Simulation summary

With HSE06 hybrid DFT, we obtain for In17RuMo2SbO36 in P1 a calculated bandgap of 2.40 eV.

With r2SCAN+rVV10, we obtain for the monoclinic Li4Sr4Sb3As(111) surface in Pm (remark: may be polar) a surface energy per unit area of 0.82 J m⁻².